DFT results

rubidium dititanate [Cmce] was studied in r2SCAN, where its electronic permittivity by r2SCAN equals 2.78.
Ca3Cd2As2S2 [R-3m] was studied in r2SCAN, where its electronic permittivity by r2SCAN equals 7.29.